Relaxed structures from a DFT study of CH3CHCH adsorbed on Ir(100)

They can include metastable forms and reference structures, such as a clean host or a free molecule. Learned potentials proposed many of the starting structures, and made any amorphous part.

A slab (C3H5Ir80), relaxed in rev-vdW-DF2 with the first 48 atoms held:
88
Lattice="10.9144 0 0 0 10.9144 0 0 0 25" pbc="T T F"
Ir 0 0 6
Ir 2.729 0 6
Ir 5.457 0 6
Ir 8.186 0 6
Ir 0 2.729 6
Ir 2.729 2.729 6
Ir 5.457 2.729 6
Ir 8.186 2.729 6
Ir 0 5.457 6
Ir 2.729 5.457 6
Ir 5.457 5.457 6
Ir 8.186 5.457 6
Ir 0 8.186 6
Ir 2.729 8.186 6
Ir 5.457 8.186 6
Ir 8.186 8.186 6
Ir 1.364 1.364 7.929
Ir 4.093 1.364 7.929
Ir 6.822 1.364 7.929
Ir 9.55 1.364 7.929
Ir 1.364 4.093 7.929
Ir 4.093 4.093 7.929
Ir 6.822 4.093 7.929
Ir 9.55 4.093 7.929
Ir 1.364 6.822 7.929
Ir 4.093 6.822 7.929
Ir 6.822 6.822 7.929
Ir 9.55 6.822 7.929
Ir 1.364 9.55 7.929
Ir 4.093 9.55 7.929
Ir 6.822 9.55 7.929
Ir 9.55 9.55 7.929
Ir 0 0 9.859
Ir 2.729 0 9.859
Ir 5.457 0 9.859
Ir 8.186 0 9.859
Ir 0 2.729 9.859
Ir 2.729 2.729 9.859
Ir 5.457 2.729 9.859
Ir 8.186 2.729 9.859
Ir 0 5.457 9.859
Ir 2.729 5.457 9.859
Ir 5.457 5.457 9.859
Ir 8.186 5.457 9.859
Ir 0 8.186 9.859
Ir 2.729 8.186 9.859
Ir 5.457 8.186 9.859
Ir 8.186 8.186 9.859
Ir 1.365 1.364 11.826
Ir 4.089 1.365 11.813
Ir 6.822 1.366 11.825
Ir 9.552 1.365 11.835
Ir 1.359 4.1 11.816
Ir 4.091 4.094 11.825
Ir 6.828 4.098 11.816
Ir 9.551 4.089 11.83
Ir 1.363 6.823 11.808
Ir 4.095 6.821 11.812
Ir 6.825 6.821 11.813
Ir 9.549 6.82 11.814
Ir 1.359 9.543 11.809
Ir 6.829 9.544 11.812
Ir 4.095 9.55 11.818
Ir 9.55 9.557 11.823
Ir 8.175 2.733 13.647
Ir 0 5.475 13.638
Ir 2.728 5.482 13.637
Ir 5.462 5.469 13.637
Ir 8.182 5.459 13.64
Ir 0.004 8.185 13.636
Ir 2.726 8.176 13.634
Ir 5.46 8.175 13.635
Ir 8.185 8.184 13.638
Ir 0.009 10.898 13.642
Ir 8.181 10.909 13.642
Ir 2.754 2.738 13.736
Ir 5.441 2.726 13.687
Ir 10.912 2.734 13.663
Ir 2.748 10.902 13.698
Ir 5.45 10.909 13.693
H 1.338 2.793 14.857
C 4.099 0.635 15.17
C 4.133 2.084 15.224
H 4.097 0.063 16.113
H 4.204 3.871 16.456
C 4.185 2.779 16.558
H 5.087 2.46 17.109
H 3.305 2.495 17.162

A slab (C3H5Ir80), relaxed in rev-vdW-DF2 with the first 48 atoms held:
88
Lattice="10.9144 0 0 0 10.9144 0 0 0 25" pbc="T T F"
Ir 0 0 6
Ir 2.729 0 6
Ir 5.457 0 6
Ir 8.186 0 6
Ir 0 2.729 6
Ir 2.729 2.729 6
Ir 5.457 2.729 6
Ir 8.186 2.729 6
Ir 0 5.457 6
Ir 2.729 5.457 6
Ir 5.457 5.457 6
Ir 8.186 5.457 6
Ir 0 8.186 6
Ir 2.729 8.186 6
Ir 5.457 8.186 6
Ir 8.186 8.186 6
Ir 1.364 1.364 7.929
Ir 4.093 1.364 7.929
Ir 6.822 1.364 7.929
Ir 9.55 1.364 7.929
Ir 1.364 4.093 7.929
Ir 4.093 4.093 7.929
Ir 6.822 4.093 7.929
Ir 9.55 4.093 7.929
Ir 1.364 6.822 7.929
Ir 4.093 6.822 7.929
Ir 6.822 6.822 7.929
Ir 9.55 6.822 7.929
Ir 1.364 9.55 7.929
Ir 4.093 9.55 7.929
Ir 6.822 9.55 7.929
Ir 9.55 9.55 7.929
Ir 0 0 9.859
Ir 2.729 0 9.859
Ir 5.457 0 9.859
Ir 8.186 0 9.859
Ir 0 2.729 9.859
Ir 2.729 2.729 9.859
Ir 5.457 2.729 9.859
Ir 8.186 2.729 9.859
Ir 0 5.457 9.859
Ir 2.729 5.457 9.859
Ir 5.457 5.457 9.859
Ir 8.186 5.457 9.859
Ir 0 8.186 9.859
Ir 2.729 8.186 9.859
Ir 5.457 8.186 9.859
Ir 8.186 8.186 9.859
Ir 1.359 1.367 11.815
Ir 4.085 1.367 11.814
Ir 6.814 1.365 11.813
Ir 9.547 1.36 11.839
Ir 1.361 4.09 11.822
Ir 4.09 4.089 11.819
Ir 6.829 4.085 11.828
Ir 9.557 4.089 11.832
Ir 1.371 6.815 11.808
Ir 4.096 6.818 11.816
Ir 6.821 6.825 11.813
Ir 9.551 6.819 11.816
Ir 1.37 9.545 11.803
Ir 4.1 9.545 11.809
Ir 9.553 9.549 11.816
Ir 6.838 9.571 11.838
Ir 5.435 -0.001 13.637
Ir 2.714 2.728 13.641
Ir 5.438 2.729 13.635
Ir 0.009 5.47 13.636
Ir 2.729 5.457 13.637
Ir 5.454 5.46 13.641
Ir 8.182 5.478 13.635
Ir 0.009 8.178 13.633
Ir 2.73 8.184 13.633
Ir 5.456 8.184 13.639
Ir 8.188 8.175 13.639
Ir 0.048 10.88 13.624
Ir 2.736 10.908 13.632
Ir 0.012 2.699 13.737
Ir 8.115 2.782 13.749
Ir 8.166 10.87 13.697
H 9.061 0.487 15.306
C 9.612 2.586 15.276
C 8.619 1.563 15.491
H 9.684 3.365 16.048
H 6.781 1.016 16.494
C 7.704 1.577 16.693
H 7.435 2.61 16.954
H 8.207 1.115 17.559

A slab (C3H5Ir80), relaxed in rev-vdW-DF2 with the first 48 atoms held:
88
Lattice="10.9144 0 0 0 10.9144 0 0 0 25" pbc="T T F"
Ir 0 0 6
Ir 2.729 0 6
Ir 5.457 0 6
Ir 8.186 0 6
Ir 0 2.729 6
Ir 2.729 2.729 6
Ir 5.457 2.729 6
Ir 8.186 2.729 6
Ir 0 5.457 6
Ir 2.729 5.457 6
Ir 5.457 5.457 6
Ir 8.186 5.457 6
Ir 0 8.186 6
Ir 2.729 8.186 6
Ir 5.457 8.186 6
Ir 8.186 8.186 6
Ir 1.364 1.364 7.929
Ir 4.093 1.364 7.929
Ir 6.822 1.364 7.929
Ir 9.55 1.364 7.929
Ir 1.364 4.093 7.929
Ir 4.093 4.093 7.929
Ir 6.822 4.093 7.929
Ir 9.55 4.093 7.929
Ir 1.364 6.822 7.929
Ir 4.093 6.822 7.929
Ir 6.822 6.822 7.929
Ir 9.55 6.822 7.929
Ir 1.364 9.55 7.929
Ir 4.093 9.55 7.929
Ir 6.822 9.55 7.929
Ir 9.55 9.55 7.929
Ir 0 0 9.859
Ir 2.729 0 9.859
Ir 5.457 0 9.859
Ir 8.186 0 9.859
Ir 0 2.729 9.859
Ir 2.729 2.729 9.859
Ir 5.457 2.729 9.859
Ir 8.186 2.729 9.859
Ir 0 5.457 9.859
Ir 2.729 5.457 9.859
Ir 5.457 5.457 9.859
Ir 8.186 5.457 9.859
Ir 0 8.186 9.859
Ir 2.729 8.186 9.859
Ir 5.457 8.186 9.859
Ir 8.186 8.186 9.859
Ir 1.364 1.363 11.827
Ir 4.1 1.361 11.816
Ir 6.824 1.371 11.819
Ir 9.543 1.36 11.812
Ir 1.365 4.089 11.814
Ir 4.088 4.088 11.83
Ir 6.819 4.095 11.827
Ir 9.55 4.095 11.819
Ir 1.366 6.822 11.821
Ir 4.099 6.828 11.813
Ir 6.821 6.816 11.825
Ir 9.543 6.83 11.811
Ir 1.365 9.55 11.817
Ir 4.098 9.55 11.815
Ir 6.821 9.549 11.814
Ir 9.55 9.55 11.812
Ir 8.19 0 13.637
Ir 5.468 2.728 13.643
Ir 8.193 2.726 13.64
Ir 5.45 5.462 13.642
Ir 8.192 5.461 13.639
Ir 2.733 8.192 13.638
Ir 5.455 8.186 13.639
Ir 8.189 8.189 13.637
Ir 10.91 8.198 13.637
Ir 5.474 10.909 13.637
Ir 10.901 10.904 13.638
Ir 0.003 2.736 13.69
Ir 0.007 5.466 13.691
Ir 2.714 5.462 13.693
Ir 2.739 10.889 13.654
Ir 2.719 2.734 13.753
H 2.928 1.308 14.829
C 1.311 3.386 15.223
C 1.36 4.833 15.167
H 1.371 5.406 16.107
H 1.134 1.619 16.477
C 1.227 2.708 16.566
H 0.355 3.094 17.12
H 2.13 2.938 17.158

A slab (C3H5Ir80), relaxed in rev-vdW-DF2 with the first 48 atoms held:
88
Lattice="10.9144 0 0 0 10.9144 0 0 0 25" pbc="T T F"
Ir 0 0 6
Ir 2.729 0 6
Ir 5.457 0 6
Ir 8.186 0 6
Ir 0 2.729 6
Ir 2.729 2.729 6
Ir 5.457 2.729 6
Ir 8.186 2.729 6
Ir 0 5.457 6
Ir 2.729 5.457 6
Ir 5.457 5.457 6
Ir 8.186 5.457 6
Ir 0 8.186 6
Ir 2.729 8.186 6
Ir 5.457 8.186 6
Ir 8.186 8.186 6
Ir 1.364 1.364 7.929
Ir 4.093 1.364 7.929
Ir 6.822 1.364 7.929
Ir 9.55 1.364 7.929
Ir 1.364 4.093 7.929
Ir 4.093 4.093 7.929
Ir 6.822 4.093 7.929
Ir 9.55 4.093 7.929
Ir 1.364 6.822 7.929
Ir 4.093 6.822 7.929
Ir 6.822 6.822 7.929
Ir 9.55 6.822 7.929
Ir 1.364 9.55 7.929
Ir 4.093 9.55 7.929
Ir 6.822 9.55 7.929
Ir 9.55 9.55 7.929
Ir 0 0 9.859
Ir 2.729 0 9.859
Ir 5.457 0 9.859
Ir 8.186 0 9.859
Ir 0 2.729 9.859
Ir 2.729 2.729 9.859
Ir 5.457 2.729 9.859
Ir 8.186 2.729 9.859
Ir 0 5.457 9.859
Ir 2.729 5.457 9.859
Ir 5.457 5.457 9.859
Ir 8.186 5.457 9.859
Ir 0 8.186 9.859
Ir 2.729 8.186 9.859
Ir 5.457 8.186 9.859
Ir 8.186 8.186 9.859
Ir 6.836 1.348 11.806
Ir 1.367 1.367 11.824
Ir 4.088 1.366 11.822
Ir 9.557 1.367 11.824
Ir 1.368 4.087 11.823
Ir 4.087 4.105 11.818
Ir 6.817 4.096 11.83
Ir 9.547 4.088 11.825
Ir 1.361 6.824 11.803
Ir 4.101 6.823 11.824
Ir 6.818 6.816 11.832
Ir 9.541 6.821 11.818
Ir 6.823 9.543 11.816
Ir 1.358 9.558 11.811
Ir 4.093 9.553 11.817
Ir 9.549 9.551 11.818
Ir 0.005 0.001 13.64
Ir 2.73 0.003 13.642
Ir 0.017 2.728 13.648
Ir 8.185 2.722 13.638
Ir 2.669 5.503 13.637
Ir 8.182 5.455 13.647
Ir 10.897 5.462 13.632
Ir 0.002 8.186 13.637
Ir 2.721 8.208 13.626
Ir 5.454 8.185 13.647
Ir 8.183 8.184 13.64
Ir 5.462 10.9 13.632
Ir 8.187 10.912 13.638
Ir 5.462 2.708 13.657
Ir 2.779 2.773 13.746
Ir 5.407 5.435 13.725
C 4.231 3.207 15.231
C 4.67 4.592 15.599
H 2.696 5.581 15.816
H 4.172 2.472 16.054
H 5.609 4.529 16.181
C 3.668 5.444 16.363
H 4.062 6.443 16.591
H 3.382 4.933 17.302
